Calculated properties

AlO6Y3 (Cmc21)
functional: r²SCAN
density: 4.96 g/cc
energy relative to competing phases: 15 meV atom⁻¹
E_coh: 7.04 eV/atom

AlOsRu6Ti6 (R-3)
functional: r²SCAN
density: 9.22 g/cc
energy relative to competing phases: 7 meV atom⁻¹
E_coh: 6.39 eV/atom
DOS(EF): 0.20 per eV per atom

Ca4MgTe2Se3 (Imm2)
functional: r²SCAN
density: 4.10 g/cc
energy relative to competing phases: 48 meV atom⁻¹
E_coh: 4.17 eV/atom

CdMoW8 (C2/m)
functional: r²SCAN
density: 17.15 g/cc
E_coh: 6.99 eV/atom
DOS(EF): 0.388 per eV per atom

RaSrSi2N4 (P21/c)
functional: r2SCAN+rVV10
density: 5.97 g/cc
energy relative to competing phases: 15 meV atom⁻¹
E_coh: 5.44 eV/atom

Ge5La3 (P-62m)
functional: r²SCAN
density: 6.50 g/cc
energy relative to competing phases: 25 meV atom⁻¹
E_coh: 4.73 eV/atom
DOS(EF): 0.47 per eV per atom

Al8N8Sn5 (P3m1)
functional: r²SCAN
density: 5.11 g/cc
energy relative to competing phases: 75 meV atom⁻¹
E_coh: 5.14 eV/atom
DOS(EF): 0.11 per eV per atom

AgAlMgO4Zn (Pc)
functional: r²SCAN
density: 4.90 g/cc
energy relative to competing phases: 86 meV atom⁻¹
E_coh: 4.78 eV/atom

B32ClLi6Na2Ti12 (R-3m)
functional: r²SCAN
density: 3.28 g/cc
E_coh: 5.91 eV/atom
DOS(EF): 0.111 per eV per atom

Pd2SbTe2 (P63/mmc)
functional: r2SCAN+rVV10
density: 8.53 g/cc
energy relative to competing phases: -6 meV atom⁻¹
E_coh: 3.70 eV/atom
DOS(EF): 0.42 per eV per atom

BaGeSn (P3m1)
functional: r²SCAN
density: 5.68 g/cc
energy relative to competing phases: 11 meV atom⁻¹
E_coh: 3.69 eV/atom

Ta8Sn3N4 (P-3)
functional: r²SCAN
density: 12.82 g/cc
E_coh: 6.73 eV/atom
DOS(EF): 0.391 per eV per atom

K16Mo7O29 (Pm)
functional: r²SCAN
density: 2.90 g/cc
energy relative to competing phases: 40 meV atom⁻¹
E_coh: 4.80 eV/atom

MoS35TaW17 (Cm)
functional: optB86b-vdW
density: 7.75 g/cc
energy relative to competing phases: 74 meV atom⁻¹

CeCu2LaNi (Cmcm)
functional: GGA-PBEsol
density: 7.83 g/cc
energy relative to competing phases: 107 meV atom⁻¹
DOS(EF): 1.29 per eV per atom

AuMo26 (Im-3m)
functional: r²SCAN
density: 10.53 g/cc
energy relative to competing phases: 61 meV atom⁻¹
E_coh: 5.49 eV/atom
DOS(EF): 0.70 per eV per atom

Si5Ta3Zn (C2)
functional: LDA
density: 9.69 g/cc
energy relative to competing phases: 74 meV atom⁻¹
DOS(EF): 0.27 per eV per atom

Al2GeO12Sb2Si (Cmm2)
functional: r2SCAN+rVV10
density: 5.70 g/cc
energy relative to competing phases: 26 meV atom⁻¹
E_coh: 5.51 eV/atom

Te2Zr3 (I4/mmm)
functional: LDA
density: 7.40 g/cc
energy relative to competing phases: 88 meV atom⁻¹
DOS(EF): 0.59 per eV per atom

YCdPSe (P3m1)
functional: r2SCAN+rVV10
density: 5.14 g/cc
energy relative to competing phases: 25 meV atom⁻¹
E_coh: 4.26 eV/atom

OsBe5 (F-43m)
functional: r²SCAN
density: 7.41 g/cc
energy relative to competing phases: 110 meV atom⁻¹
E_coh: 4.70 eV/atom
DOS(EF): 0.55 per eV per atom

As8CoFe2Ni (P-1)
functional: r²SCAN
density: 7.36 g/cc
energy relative to competing phases: 14 meV atom⁻¹
E_coh: 3.68 eV/atom
DOS(EF): 0.19 per eV per atom

As2In2TeZn (P3m1)
functional: r2SCAN+rVV10
density: 5.62 g/cc
energy relative to competing phases: 10 meV atom⁻¹
E_coh: 3.01 eV/atom

Ca7CuO16Sr8 (P1)
functional: r²SCAN
density: 4.35 g/cc
energy relative to competing phases: 97 meV atom⁻¹
E_coh: 5.31 eV/atom

Hf12Ti35Ru (Pm)
functional: r²SCAN
density: 7.33 g/cc
energy relative to competing phases: 66 meV atom⁻¹
E_coh: 5.12 eV/atom
DOS(EF): 0.88 per eV per atom

AsBiTe3 (P21/m)
functional: r2SCAN+rVV10
density: 6.74 g/cc
energy relative to competing phases: 56 meV atom⁻¹
E_coh: 2.70 eV/atom

Co12Ir23Zn13 (P3m1)
functional: r²SCAN
density: 15.52 g/cc
energy relative to competing phases: 43 meV atom⁻¹
E_coh: 5.08 eV/atom
DOS(EF): 0.53 per eV per atom

MgPtCd (F-43m)
functional: r²SCAN
density: 8.78 g/cc
E_coh: 3.31 eV/atom
DOS(EF): 0.295 per eV per atom

HfNb2AlC2 (P63/mmc)
functional: r²SCAN
density: 8.28 g/cc
E_coh: 7.10 eV/atom
DOS(EF): 0.254 per eV per atom

GaNi4P (Pmc21)
functional: r²SCAN
density: 8.16 g/cc
energy relative to competing phases: 53 meV atom⁻¹
E_coh: 4.55 eV/atom
DOS(EF): 0.29 per eV per atom

Cs10LaIr9O30 (R-3m)
functional: r²SCAN
density: 6.86 g/cc
energy relative to competing phases: 1 meV atom⁻¹
E_coh: 4.54 eV/atom

CoTc2TiV2 (Cmmm)
functional: r²SCAN
density: 8.30 g/cc
energy relative to competing phases: 52 meV atom⁻¹
E_coh: 5.60 eV/atom
DOS(EF): 0.69 per eV per atom